With r2SCAN+SOC, we obtain for ordered InSb₀.₅As₀.₅ [I4̄2d] (remark: doubtful: it includes the strain energy of another functional's geometry) an energy of mixing ΔE_mix (reference states: InSb and InAs, both in space group I4̄m2) of -1.475 meV atom⁻¹.
Calculations on ordered InSb₀.₇₅As₀.₂₅ [I4̄2m] with RPBE+D3 (remark: doubtful: it includes the strain energy of another functional's geometry) yield an energy of mixing ΔE_mix (reference states: InSb and InAs, both in space group I4̄m2) of 8.435 meV atom⁻¹.
With GGA-PBE, we obtain for In4SbAs3 [I-42m] (remark: doubtful: the cell and its end members may not have kept one structure) an energy of mixing ΔE_mix (reference states: InSb and InAs, both in space group I4̄m2) of 4.529 meV atom⁻¹.